First-principles data

Crystal, Symmetry, System, Method, Result
Co5 Ni1(101̄0), "P6̄2m, hexagonal", 7.4-Å-thick slab, r2SCAN, net magnetization 1.70 μB/atom
RbAlO₂ (rubidium aluminate), "I4̄2d, tetragonal", "(110) facet, 15.8-Å-thick slab", rMS-RPBEl, ionisation energy 4.39 eV